Formula  Symmetry  Case  Method  Result
GaAlI2Cl2  Fmm2  -  DFT (r2SCAN)  total magnetic moment per atom 0.00 μB/atom
NaPd2H  Fd-3m  -  DFT (PBEsol)  total magnetic moment per atom 0.00 μB/atom
Cs2Ni3S4  P63/mmc  temperature: 600, bands: hse06, doping: 21  Boltzmann transport at a constant relaxation time (r2SCAN's bands fitted to HSE06's, with spin-orbit coupling)  S (n-type, 10²¹ cm⁻³, 600 K, constant τ) -127 μV K⁻¹; electron transport effective mass at 600 K and a carrier density of 10²¹ cm⁻³ 1.28 mₑ; Fermi surface complexity factor at an electron concentration of 10²¹ cm⁻³ and 600 K 2.6; maximum n-type power factor at 600 K (τ = 10 fs) 40.0 μW/(cm K²); maximum n-type power factor along the best axis at 600 K (τ = 10 fs) 50.6 μW/(cm K²); best-to-worst-axis S²σ ratio at 600 K, at the electron concentration that maximises the best-axis S²σ 2.7
BaTb2MgO5  Pnma  -  DFT (r2SCAN)  D_calc 7.40 g/cm³; formation energy with respect to competing phases 10 meV per atom
Ge2N3H  Cmc21  -  r2SCAN+rVV10  computed band gap 3.56 eV
KPt3(CN)7  C2  -  an optimally tuned hybrid (PBE-based)  tuned short-range Hartree–Fock exchange fraction 33.9 %; quadratic spread of the Wannier function used to tune the functional 1.27 Å²
SrCu2Al  R-3m  -  DFT (r2SCAN)  bandwidth of hyperbolic dispersion 0.15 eV; CIE 1976 a,b chroma 9; CIELAB lightness 83; a* -5; b* component in CIE L*a*b* color space 8; minimum plasma frequency over polarization directions 2.80 eV
Si2OBr6  R-3  -  r2SCAN+D4  cell volume per atom 34.0 Å³/atom
CsRbNaPO4  P21/m  temperature: 300  Boltzmann equation in PET-MAD, on a structure that the potential relaxed and DFT didn't  fractional contribution of the wave-like channel to κ_ph at T = 300 K from the BTE using a machine-learning potential (MLP) 29 %; four-phonon scattering fraction for heat-carrying phonons at 300 K (BTE, MLIP) 20 %; phonon MFP at 50% of cumulative κ_L at 300 K from the Boltzmann transport equation with an MLIP 4.6 nm
indium oxyiodide  Cmcm  -  r2SCAN, averaged at 300 K  average effective mass of holes 1.01 mₑ
Ba2Pd  P-3m1  -  DFT (r2SCAN)  cell volume per atom 46.7 Å³/atom
AlC2O3  C2/m  -  r2SCAN+rVV10  frequency of the most intense infrared-active mode 1530 cm-1; band strength A of the most intense infrared absorption 1503 km/mol per formula unit; volume-normalised total infrared band strength 72.73 km/mol per Å³; ratio of strongest-line to total infrared intensity (I_max/I_tot) 32 %; maximum zone-center phonon frequency without the nonanalytic correction 1833 cm-1